DFT results

non-crystalline HfO<sub>2</sub> carrying 6.7 fluorine atoms per nm² of surface, surface O atom (bonded to 2 Hf, and to Si of the adsorbate; 2.8 Å below the adsorbate-free surface's top heavy atom) beside intact adsorbed SiF4, coverage 0.84 per nm² | r2SCAN+rVV10 (remark: one small patch, and a learned potential made the glass; the surface is metastable, as it has a lower form; a bond of the surface opens) | bond length O-Hf 2.38 Å | bond length O-Si (to the adsorbate) 1.64 Å